Simulation summary

| crystal | space group | case | theory | remark | magnetic moment [μB per atom] |
|---|---|---|---|---|---|
| Ni4 Pd5 | Immm | moments aligned ferromagnetically | rMS-RPBEl | - | 0.58 |
| Co2 Cu1 Pd2 | I4mm | - | AM05 | - | 0.75 |
| F6 In1 V1 Zn1 | P312 | moments aligned ferromagnetically | GGA-PBEsol | - | 0.22 |
| Cu1 Ir3 Mn4 Rh4 Si4 | P-43m | - | GGA-PBEsol | - | 1.12 |
| Cs3RbIr2Cl2Br10 | Pmm2 | at 2 GPa | BEEF-vdW | - | 0.11 |
| Co5 Ni1 Rh4 | P-6m2 | - | LDA (VWN) | - | 0.97 |
| Hg1 V1 | R-3m | - | WC | not the ground state | 0.00 |
| Cu1 O6 V2 | P-1 | +2% strain along the [001] axis, no transverse cell relaxation | HISS | - | 0.11 |
| Ag1 Co4 Cu3 | Cm | - | GGA-PBEsol | - | 0.79 |
| Ni1 O4 Sr2 | I4/mmm | ferromagnetic (001) planes stacked antiferromagnetically | GGA-PBEsol | - | 0.00 |
| Cd1 Mg2 Ni1 | Fm-3m | same cell size and shape as Mg₂NiCu | AM05 | - | 0.00 |
| CaAg2CuF8 | I-4 | - | DFT-LDA | - | 0.00 |
| NpS | Fm-3m | +2.4% biaxial strain in the (001) plane | GGA-PBEsol | - | 1.96 |
| Al3 Fe3 Mn2 | Pmmm | - | GGA-PBEsol | doubtful: it relaxed to a cell whose proportions differ from the given one's by over 8% | 1.35 |
| Ca1 Cr1 Rh2 | P4/mmm | P = 3 GPa | OFR2 | - | 0.56 |
| Mg1 N2 V1 | P6₃/mmc | - | r2SCAN+SOC | - | 0.23 |
| Sr2FeNbO6 | Fm-3m | - | r²SCAN | - | 0.50 |
| ZrMnPd6 | P4/mmm | on the lattice of TaMnPd6 | HSE | - | 0.58 |
| NiZrGeAs | P4/nmm | at 8 GPa | GGA-PBEsol | - | 0.05 |
| O6 U1 V2 | C2/m | - | OFR2 | - | 0.44 |
| FeRuPt4Ni4 | P4mm | +1.5% biaxial strain in the (110) plane | GGA-PBEsol | - | 0.62 |
| CdMnS2 | Cm | -0.5% biaxial strain in the (100) plane | DFT-LDA | - | 0.00 |
| Al1 As1 Ni1 Se1 | R3m | same cell size and shape as ZnAlAsSe | HSE | doubtful | 0.40 |
| Au1 Co4 Ta1 | F-43m | - | HSE | doubtful | 1.15 |
| Ba1 O6 Ru1 Sc1 Sr1 | F-43m | - | HSE | not the ground state | 0.30 |
| Mn2 Pd5 Si1 | Pbam | same cell size and shape as Mn₂Ni₅Si | GGA-PBEsol | - | 1.06 |
| Gd1 Sn3 | P4/mmm | -1% uniaxial strain parallel to [110] | GGA-PBEsol | - | 0.00 |
| I6 Rb2 Ru1 | Fm-3m | - | DFT-LDA | doubtful: the smearing may have much effect on the result | 0.22 |
| Co1 F8 Mg2 Zn1 | P-1 | under +1.12% shear between [100] and [001] | r²SCAN | - | 0.25 |
| Cr1 N1 Ti2 | R3m | - | GGA-PBEsol | - | 0.53 |
| FeCo2Ni2 | R3m | +1.5% biaxial strain in the (0001) plane, other dimensions held | GGA-PBEsol | - | 1.42 |
| Mn4Pt2CuAg | C222 | +3% biaxial strain in the (001) plane | HSE | doubtful: the result may have an error that comes from the set-up or the analysis | 0.02 |